According to r2SCAN+rVV10, K3RbAg2Bi2 in Pm (remark: doubtful: it includes the strain energy of another functional's geometry) has an E_form of -0.39 eV per atom.

At the mBEEF level, aluminum diboride (AlB2) in P6/mmm shows an E_form of -0.05 eV per atom. Experimentally, AlB2 (P6/mmm) has a formation enthalpy of -67 kJ/mol (hexagonal).

According to DFT (LDA), As3AuO8 in C2/m (remark: doubtful: it includes the strain energy of another functional's geometry) has an E_form of -1.07 eV per atom.

At the DFT (LDA) level, HfN4Nb2Ta in P3m1 shows an E_form of -1.64 eV per atom.

According to DFT-PBEsol, CoCu6Pt5 in P-62m has an E_form of -0.08 eV per atom.

At the DFT (LDA) level, ScNiAl2 in Cmcm shows an E_form of -0.69 eV per atom.

At the hybrid DFT (HSE06) level, CoCrCuS4 in P222 (remark: doubtful: it includes the strain energy of another functional's geometry) shows an E_form of -0.37 eV per atom.

According to hybrid DFT (HSE06), B2Ni2Y in C2/c (remark: doubtful: it includes the strain energy of another functional's geometry) has an E_form of -0.56 eV per atom.